Calculated properties

* orthorhombic HfIrSn (Pnma, No. 62): mBEEF volume 18.8 Å³/atom
* trigonal ordered In0.5Ga0.5P (P3m1, No. 156), +0.75% isotropic strain within the (0001) plane: GLLB-SC hole mass (harmonic mean over directions) 0.243 m_e